First-principles data

| compound | symmetry | case | theory | result |
|---|---|---|---|---|
| TaTe2Se2 | Pma2, #28 | - | MACE-MPA-0 (machine-learned potential) | formation enthalpy -0.4 eV per atom |
| Sr4PbSe5 | I4/m | (100) surface, 9.8 Å film | HISS+SOC | calculated direct band gap 2.228 eV |
| Cs2MgSnTe4 (100) | I-42m, #121 | 13.6 Å thick film | PBEsol+D3(BJ) | VBM depth below vacuum 5.2 eV |
| CaPtSi (010) | P2_1/c, #14 | 8.6 Å thick film | DFT-r2SCAN | work function φ 3.5 eV |